At the DFT-LDA level, Sc3CoIn2 in P4/mmm shows a net magnetic moment μ of 0.0 Bohr magnetons per atom.
At the r²SCAN-L level, the point defect N_Ge (site 13 of 14) in ordered Sn0.0625Ge0.875Si0.0625 in P3m1 (7.14% N) shows a calculated electronic gap between occupied and empty levels of 0.000 eV.